DFT results

At the PBEsol level, galena (PbS) in Fm-3m shows a longitudinal elastic wave velocity of 3.67 km s⁻¹, a shear-wave speed of 2.06 km s⁻¹ and a TD of 222 K. Experimentally, it has a longitudinal speed of sound of 3450 m/s (300 K, ultrasonic pulse-echo), a transverse speed of sound of 1910 m/s (NaCl type) and a Debye temperature of 229 K (from elastic constants).
At the r2SCANh level, C14 YOs2 in #194 shows a unit-cell parameter a of 5.259 Å and a unit-cell parameter c of 8.904 Å. In experiments on YOs2 (P63/mmc), a = 5.307, c = 8.786 Å (MgZn2 type (C14)).